Calculated properties

Crystal, Space group, System, Method, Remark, Result
amorphous layers of HfO₂ and SiO₂ between TiN(001) contacts with 1.7 × 10¹⁴ cm⁻² of additional oxygen, -, Ti atom (bonded to 5 N at 1.99 to 2.17 Å and 1 Cl at 2.69 Å; bonded to the added Cl; in the electrode's outer plane against the amorphous HfO2) at Cl on O's site (2.4 Å into the amorphous HfO2 from the electrode's outer plane) in a stack, PBEsol ΔSCF on r2SCAN geometries, "atoms' shifts narrowly missed their lab check; one small model of the interface; the stack has a lower, rebuilt form; includes a wider rearrangement of the stack", Ti 2p BE shift vs. the same atom without the defect -0.29 eV; initial-state Ti 2p binding energy shift relative to the same atom in the defect-free structure -0.29 eV; final-state contribution to the Ti 2p core-level shift relative to the same atom without the defect 0.00 eV
ordered Hf₀.₅Zr₀.₅O₂, "Pc, #7", "carbon-titanium pair (C_O–Ti_Hf), polar orthorhombic phase, Hf and Zr in alternate (001) planes, charge -2, on the O site with 2 Hf at 2.12 to 2.24 Å and 2 Zr at 2.15 to 2.26 Å, atom: Ti with 1 C at 1.88 Å and 6 O at 2.03 to 2.40 Å, part of the defect", PBEsol ΔSCF on r2SCAN geometries, "such values missed their lab check, which had only other elements", Ti 2p XPS chemical shift vs. Ti on the Hf site (q = 0) -2.05 eV
amorphous HfO₂ sandwiched between Ti₃AlC(001) electrodes, -, "Ti atom (bonded to 2 C at 2.08 to 2.09 Å, 1 O at 2.08 Å and 2 Al at 2.86 to 2.91 Å; bonded to the added O; 2.1 Å into the electrode from the electrode's other outer plane) at interstitial O (4.0 Å into the electrode from the electrode's outer plane) in a stack", PBEsol ΔSCF on r2SCAN geometries, atoms' shifts narrowly missed their lab check; one small model of the interface; the stack's own moments are left out, Ti 2p BE shift vs. the same atom without the defect 0.21 eV; initial-state Ti 2p binding energy shift relative to the same atom in the defect-free structure 0.18 eV; final-state contribution to the Ti 2p core-level shift relative to the same atom without the defect 0.03 eV
amorphous HfO₂ sandwiched between TiN(001) electrodes, -, Ti atom (bonded to 6 N at 2.08 to 2.22 Å; bonded to the added N; in the electrode's outer plane) at interstitial N (2.2 Å into the amorphous HfO2 from the electrode's outer plane) in a stack, r2SCAN ΔSCF, "atoms' shifts narrowly missed their lab check; one small model of the interface; the stack has a lower, rebuilt form; includes a wider rearrangement of the stack", Ti 2p BE shift vs. the same atom without the defect 0.25 eV
monoclinic ZrO₂, "P2₁/c, #14", "magnesium-titanium pair (Mg_Zr–Ti_Zr), charge -2, atom: Ti with 7 O at 1.80 to 2.39 Å, part of the defect", HSE06 ΔSCF on r2SCAN geometries, "such values missed their lab check, which had only other elements", Ti 2p XPS chemical shift vs. Ti on the Zr site (q = 0) -0.59 eV
tetragonal SrTiO₃, -, "lanthanum-vacancy pair (La_Sr–V_Ti), charge -3, atom: Ti with 6 O at 1.78 to 2.05 Å, 3.9 Å from the defect", r2SCAN ΔSCF, "such values missed their lab check, which had only other elements", Ti 2p binding energy shift with respect to the pristine bulk -0.43 eV; initial-state contribution to the Ti 2p core-level shift relative to the perfect crystal -0.64 eV; final-state contribution to the Ti 2p core-level shift relative to the perfect crystal 0.21 eV